{"compound": "interstitial O defect in the near-interface region of an amorphous Al2O3/monolayer MoS2 stack", "system": "d = 2.1 Å from interface 1 (a-Al2O3 side), Al_1O_1 neighbour shell at q = +2, Al_2H_1 at q = -2", "method": "HSE06+D3(BJ)", "remark": "one site in one model; its depth differs with its charge; this method missed its lab check", "Fermi contact coupling of 17O at the atom carrying the most spin, charge state +1 [MHz]": -51.7}
{"compound": "vacant Ga site holding 3 added H near the interface between amorphous SiO2 and the amorphous InGaZnO4 beneath it", "system": "z = 2.6 Å into amorphous InGaZnO4, with z = 0 at interface 1", "method": "HSE", "remark": "one site in one model; the passivant doesn't stay bonded at the defect; this method missed its lab check", "Fermi contact coupling of 17O at the atom carrying the most spin, charge state +5 [MHz]": -45.8}